Simulation summary

* BaMg₂STe₂ in Imm2: r²SCAN formation energy referenced to the Immm phases of BaMg₂S₃ and BaMg₂Te₃ 38.56 meV atom⁻¹